{"compound": "AuGaSn", "space_group": "P213", "method": "r2SCAN+rVV10", "mean absorption of a small sphere in water from 700 to 1350 nm [μm² per μm³]": 2.3, "mean absorption of a small sphere in water from 400 to 700 nm [μm² per μm³]": 9.9}
{"compound": "CaPt2Al2", "space_group": "P4/nmm, tetragonal", "method": "DFT-r2SCAN", "mean absorption of a small sphere in water from 700 to 1350 nm [μm² per μm³]": 3.7, "mean absorption of a small sphere in water from 400 to 700 nm [μm² per μm³]": 28.2}
{"compound": "Ca3NiPd", "space_group": "C2/m, monoclinic", "method": "DFT-r2SCAN", "mean absorption of a small sphere in water from 700 to 1350 nm [μm² per μm³]": 7.3, "mean absorption of a small sphere in water from 400 to 700 nm [μm² per μm³]": 28.9}
{"compound": "LiPdGa2", "space_group": "Fm-3m", "method": "DFT-r2SCAN", "mean absorption of a small sphere in water from 700 to 1350 nm [μm² per μm³]": 5.9, "mean absorption of a small sphere in water from 400 to 700 nm [μm² per μm³]": 14.2}